According to rigid-ion Morse (force field), the (110) surface of Sr2Sn3O8 (C2/m) (16.7 Å film) has an E_surf of 1.22 J m-2.